First-principles data

BaTe3 (P-421m) was studied in HSEsol, where its computed band gap equals 1.4 eV.
matlockite-type strontium fluoroiodide was studied in DD-r2SCANH with spin-orbit coupling, where its computed band gap equals 6.6 eV.
Li2CrN2 (P42/nmc) was studied in hybrid DFT (HSE06), where its computed band gap equals 0.0 eV.
Within hybrid DFT (HSE06), Fe2OsAs6 (Pnnm) is found to have a computed band gap of 1.3 eV.